Computed values

Crystal	System	Method	Remark	Infrared intensity I$_⊥$ (per cell, field perpendicular to the surface plane) [km/mol]
α-cristobalite SiO$_2$(101) with a single-silanol density of 4.9 nm⁻²	band of the rock of CH3 bonded to Hf (the higher in wavenumber of 2 such; one mode per cell) at the reacting site after the step O-H* + HfCp2Me2 → O-Hf(C5H5)2Me* + CH4, 1.6 nm² cell	r2SCAN+rVV10	not checked against measurements; the product may have lower forms	0.1